DFT results

- CdNi6Ta [P4/mmm]: r2SCAN (remark: doubtful: two programs disagree under PBEsol) refractive index at a wavelength of 589 nm 2.860
- GaFeMnMo [F-43m]: PBEsol mean atomic volume 12 Å^3/atom
- Re7Ta2 [P-3m1]: HSE06 (remark: doubtful: it includes the strain energy of another functional's geometry) E_f -0.1 eV atom⁻¹
- Al2PN [Amm2]: rev-vdW-DF2 mean atomic volume 15 Å^3/atom